Calculated properties

* SnCdTe2 [P3m1]: r²SCAN (remark: doubtful: it includes the strain energy of another functional's geometry) formation energy -0.25 eV per atom
* HfAuGa [F-43m, cubic]: GGA-PBEsol formation energy -0.53 eV per atom
* YHfRuAg [P4mm, tetragonal]: LDA formation energy -0.40 eV per atom
* CoPtSi$_{2}$ [Pmn2$_{1}$, orthorhombic]: LAK (remark: doubtful: it includes the strain energy of another functional's geometry) formation energy -0.41 eV per atom